{"formula": "C2H2N2S", "sg": "Pnma, #62", "xc": "r²SCAN+D3(BJ)", "longest H–X distance (X = first-shell neighbor) [angstrom]": 1.020}
{"formula": "C5H9NO6S", "sg": "P-1, #2", "xc": "HSE06+D3", "longest H–X distance (X = first-shell neighbor) [angstrom]": 1.339}
{"formula": "C4H20Cl6Ir2O6", "sg": "P-1, #2", "case": "(001) plane strained biaxially by +1.6%", "xc": "r²SCAN+D3(BJ)", "longest H–X distance (X = first-shell neighbor) [angstrom]": 1.090, "lattice strain Δd/d0 of the (001) planes [%]": -1.550}
{"formula": "C14H16N2O6", "sg": "P-1, #2", "case": "P = 2 GPa", "xc": "r²SCAN+D3(BJ)", "longest H–X distance (X = first-shell neighbor) [angstrom]": 1.097, "relative change in volume ΔV/V0 [%]": -9.474}
{"formula": "C18H10Cl2", "sg": "P-1, #2", "case": "P = 2 GPa", "xc": "r²SCAN+D3(BJ)", "longest H–X distance (X = first-shell neighbor) [angstrom]": 1.082, "relative change in volume ΔV/V0 [%]": -9.887}
{"formula": "C10H6B2F4N4", "sg": "C2/m, #12", "case": "P = 6 GPa", "xc": "r²SCAN+D3(BJ)", "longest H–X distance (X = first-shell neighbor) [angstrom]": 1.073, "relative change in volume ΔV/V0 [%]": -17.98}
{"formula": "C2H7ClN4O5", "sg": "P2_1/c, #14", "xc": "r²SCAN+D3(BJ)", "longest H–X distance (X = first-shell neighbor) [angstrom]": 1.022}
{"formula": "C6H16O14", "sg": "P-1, #2", "xc": "HSE06+D3", "longest H–X distance (X = first-shell neighbor) [angstrom]": 1.001}